Within PBEsol (partly with r2SCAN force constants) + T-matrix and Boltzmann transport, Pt_Si in 4H-SiC (4H, hexagonal silicon site, +2 charge state, electron-phonon scattering neglected, isotropic average) (remark: the same calculation in r2SCAN missed its lab check on dopants that give free carriers; the defect's scattering is probably a little low; rough, as it's largely extrapolated to long waves; from a small supercell, whose images affect the defect strongly) is found to have a k_L (300 K, defect conc. 1e21 cm⁻³) of 34.1 W/mK.